DFT results

Crystal  Case  Method  Remark  Energy of the initial state relative to the neutral dangling bond alone, H2 in the gas and an electron at the conduction edge of GaAs [eV]
Ga dangling bond with two As and one O back-bond near the Al₂O₃/Ga-terminated GaAs(001) interface  0.8 Å into the GaAs from interface 1, the upper cation-terminated (001) face of GaAs against Al2O3, total charge -1, reaction: Ga-H + H in a bond of the channel → bare Ga + H2  HSE06 hybrid DFT  one path at one site in one model; the H2 is bound to the site; an end point may not be fully relaxed; the path dips below its start; not checked against measurements  -0.50